{"formula": "ZnBe2S3", "sg": "Cmc21, No. 36", "xc": "the study of doping limits (r2SCAN+rVV10, against HSE06's band edges)", "p-type doping limit above the valence-band top [eV]": -0.53, "n-type doping limit below the conduction-band bottom [eV]": 1.33}
{"formula": "Cu4HfTe4", "sg": "P-43m", "xc": "the study of doping limits (r2SCAN, against HSE06's band edges)", "p-type doping limit above the valence-band top [eV]": 0.11, "n-type doping limit below the conduction-band bottom [eV]": 1.72}
{"formula": "Ga4SnSb2Te", "sg": "I-4, No. 82", "xc": "the study of doping limits (r2SCAN, against HSE06's band edges)", "p-type doping limit above the valence-band top [eV]": 0.11, "n-type doping limit below the conduction-band bottom [eV]": 0.37}
{"formula": "Zn2HfO4", "sg": "P4122", "xc": "the study of doping limits (r2SCAN, against HSE06's band edges)", "p-type doping limit above the valence-band top [eV]": 1.85, "n-type doping limit below the conduction-band bottom [eV]": 0.72, "lower doping limit [eV]": 0.72}
{"formula": "Sc3GaO6", "sg": "Ia-3, No. 206", "xc": "the study of doping limits (r2SCAN, against HSE06's band edges)", "p-type doping limit above the valence-band top [eV]": 0.93, "n-type doping limit below the conduction-band bottom [eV]": 0.22}
{"formula": "ZnGa2GeN4", "sg": "Pmn21, No. 31", "xc": "the study of doping limits (r2SCAN+rVV10, against HSE06's band edges)", "p-type doping limit above the valence-band top [eV]": 1.82, "n-type doping limit below the conduction-band bottom [eV]": 0.49}
{"formula": "Sr2Ti6O11N2", "sg": "C2/m, No. 12", "xc": "the study of doping limits (r2SCAN, against HSE06's band edges)", "p-type doping limit above the valence-band top [eV]": 2.74, "n-type doping limit below the conduction-band bottom [eV]": 0.44, "lower doping limit [eV]": 0.44}
{"formula": "Mg2ZnO3", "sg": "Cmc21, No. 36", "xc": "the study of doping limits (r2SCAN, against HSE06's band edges)", "p-type doping limit above the valence-band top [eV]": 0.21, "n-type doping limit below the conduction-band bottom [eV]": -0.805}
{"formula": "ZnBeGe2N4", "sg": "Pc, No. 7", "xc": "the study of doping limits (r2SCAN, against HSE06's band edges)", "p-type doping limit above the valence-band top [eV]": 1.30, "n-type doping limit below the conduction-band bottom [eV]": 0.90, "lower doping limit [eV]": 0.90}
{"formula": "CuZn2GaTe4", "sg": "I-42m, No. 121", "xc": "the study of doping limits (r2SCAN, against HSE06's band edges)", "p-type doping limit above the valence-band top [eV]": 0.08, "n-type doping limit below the conduction-band bottom [eV]": 0.82, "lower doping limit [eV]": 0.08}
{"formula": "MgCd3Te4", "sg": "I-42m, No. 121", "xc": "the study of doping limits (r2SCAN+rVV10, against HSE06's band edges)", "p-type doping limit above the valence-band top [eV]": 0.02, "n-type doping limit below the conduction-band bottom [eV]": -0.05}
{"formula": "BaSe2S", "sg": "P-421m, No. 113", "xc": "the study of doping limits (r2SCAN+rVV10, against HSE06's band edges)", "p-type doping limit above the valence-band top [eV]": -0.10}
{"formula": "CuMg2AlTe4", "sg": "I-42m, No. 121", "xc": "the study of doping limits (r2SCAN+rVV10, against HSE06's band edges)", "p-type doping limit above the valence-band top [eV]": 0.57, "n-type doping limit below the conduction-band bottom [eV]": 1.233}
{"formula": "tetradymite-type Sb2Te2Se", "xc": "the study of doping limits (r2SCAN+rVV10, against HSE06's band edges)", "p-type doping limit above the valence-band top [eV]": -0.20, "n-type doping limit below the conduction-band bottom [eV]": 0.10}
{"formula": "CuGaSiSe4", "sg": "I-4, No. 82", "xc": "the study of doping limits (r2SCAN+rVV10, against HSE06's band edges)", "p-type doping limit above the valence-band top [eV]": 0.18, "n-type doping limit below the conduction-band bottom [eV]": 1.17}
{"formula": "Hg2CdTe3", "sg": "Cc, No. 9", "xc": "the study of doping limits (r2SCAN+rVV10, against HSE06's band edges)", "p-type doping limit above the valence-band top [eV]": -0.32, "n-type doping limit below the conduction-band bottom [eV]": -0.43}
{"formula": "NaSrYWO6", "sg": "P21, No. 4", "xc": "the study of doping limits (r2SCAN, against HSE06's band edges)", "p-type doping limit above the valence-band top [eV]": 2.45, "n-type doping limit below the conduction-band bottom [eV]": 0.66}
{"formula": "Al2Se2S", "sg": "Imm2, No. 44", "xc": "the study of doping limits (r2SCAN+rVV10, against HSE06's band edges)", "p-type doping limit above the valence-band top [eV]": 0.13}
{"formula": "Ag2CdSiSe2S2", "sg": "Pc, No. 7", "xc": "the study of doping limits (r2SCAN, against HSE06's band edges)", "p-type doping limit above the valence-band top [eV]": 0.44, "n-type doping limit below the conduction-band bottom [eV]": 0.84}
{"formula": "Cs2Ag2SnTe4", "sg": "C222", "xc": "the study of doping limits (r2SCAN+rVV10, against HSE06's band edges)", "p-type doping limit above the valence-band top [eV]": 0.43}
{"formula": "Zn4Se3S", "sg": "I-42m", "xc": "the study of doping limits (r2SCAN+rVV10, against HSE06's band edges)", "p-type doping limit above the valence-band top [eV]": -0.46, "n-type doping limit below the conduction-band bottom [eV]": 0.01, "lower doping limit [eV]": -0.46}
{"formula": "TiSnO4", "sg": "P-421m", "xc": "the study of doping limits (r2SCAN, against HSE06's band edges)", "p-type doping limit above the valence-band top [eV]": 1.34, "n-type doping limit below the conduction-band bottom [eV]": -0.12}
{"formula": "MgZnO2", "sg": "I41/amd", "xc": "the study of doping limits (r2SCAN, against HSE06's band edges)", "p-type doping limit above the valence-band top [eV]": 0.01, "n-type doping limit below the conduction-band bottom [eV]": 0.50, "lower doping limit [eV]": 0.01}
{"formula": "tetragonal BaO2", "sg": "I4/mmm, No. 139", "xc": "the study of doping limits (r2SCAN, against HSE06's band edges)", "p-type doping limit above the valence-band top [eV]": 0.20}